Formula	Theory	Remark	Result
gas-phase reaction ZrCpBr3 → ZrCpBr2 + Br	a collision-limit estimate on r2SCAN-D4//PBE0-D3(BJ)	not checked against measurements	log10 of an upper bound on the high-pressure rate constant in s⁻¹ (200 °C) -26.5; log10 of an upper bound on the high-pressure rate constant in s⁻¹ (300 °C) -19.0; log10 of an upper bound on the high-pressure rate constant in s⁻¹ (400 °C) -13.7
the gas-phase reaction Hf(iBu)(OMe)3 → Hf(OMe)3 + iBu	a collision-limit estimate on ωB97M-V//PBE0-D3(BJ)	not checked against measurements	log10 of an upper bound on the high-pressure rate constant in s⁻¹ (200 °C) -13.5; log10 of an upper bound on the high-pressure rate constant in s⁻¹ (300 °C) -7.5; log10 of an upper bound on the high-pressure rate constant in s⁻¹ (400 °C) -3.2
gas-phase reaction AlMeCl2(SMe2) → AlMeCl2 + Me2S	a collision-limit estimate on PBE0-D3(BJ)	not checked against measurements	log10 of an upper bound on the high-pressure rate constant in s⁻¹ (200 °C) 6.6; log10 of an upper bound on the high-pressure rate constant in s⁻¹ (300 °C) 8.6; log10 of an upper bound on the high-pressure rate constant in s⁻¹ (400 °C) 10.1
gas-phase reaction [In(OMe)]2 → 2 In(OMe)	a collision-limit estimate on r2SCAN-D4//PBE0-D3(BJ)	not checked against measurements	log10 of an upper bound on the high-pressure rate constant in s⁻¹ (200 °C) 1.1